At the r2SCAN level, Si: silicon with 1 B added and 3 Si removed, in charge state −1, structure 615006 shows an energy relative to the starting structure of -1.22 eV.

At the PBEsol level, HfO2: monoclinic HfO2 with 2 N added and 1 O removed, in charge state −2, structure f29f93 shows an energy relative to the starting structure of -0.43 eV.

According to PBEsol, SiC: 4H-SiC with 4 C added and 1 Si removed, in charge state −2, structure 0b1a32 has an energy relative to the starting structure of -8.59 eV.

According to PBEsol, ZrO2: monoclinic ZrO2 with 2 O, 1 Si and 1 H added, and 1 Zr removed, in charge state −1, structure 03f51e has an energy relative to the starting structure of 0.30 eV.

According to r2SCAN, TiN: the TiN(001) surface with 2 Cl and 1 H added, and 1 Ti removed, structure f5feeb has an energy relative to the starting structure of -2.22 eV.

At the r2SCAN level, GaN: GaN with 3 Be and 2 H added, and 3 Ga removed, in charge state −1, structure 491b73 shows an energy relative to the starting structure of -1.57 eV.

According to r2SCAN, MgO: MgO with 4 H added and 1 Mg removed, in charge state +2, structure 194c62 has an energy relative to the starting structure of -2.11 eV.

At the r2SCAN level, InP: InP with 2 N added, and 2 In and 1 P removed, structure 7103bf shows an energy relative to the starting structure of -2.17 eV.

According to PBEsol, MoS2: monolayer MoS2 with 1 Mo and 2 S removed, structure 6a38ce has an energy relative to the starting structure of -0.26 eV.

According to PBEsol, SiO2: α-quartz with 1 B and 2 N added, and 1 O and 1 Si removed, structure 176fb2 has an energy relative to the starting structure of -1.67 eV.

At the PBEsol level, BN: monolayer hexagonal BN with 2 B removed, structure d6cfb2 shows an energy relative to the starting structure of 1.44 eV.

According to PBEsol, Al2O3: the α-Al2O3(0001) surface with 2 Cl and 2 H added, structure 08b7dd has an energy relative to the starting structure of -0.01 eV.

At the PBEsol level, CdTe: CdTe with 2 Cl added and 3 Te removed, in charge state +2, structure e7507c shows an energy relative to the starting structure of 0.16 eV.

At the r2SCAN level, WSe2: monolayer WSe2 with 2 Nb added, and 1 Se and 2 W removed, structure 71b864 shows an energy relative to the starting structure of -0.41 eV.

At the r2SCAN level, MoSe2: monolayer MoSe2 with 3 H added and 2 Se removed, structure aabb47 shows an energy relative to the starting structure of -3.54 eV.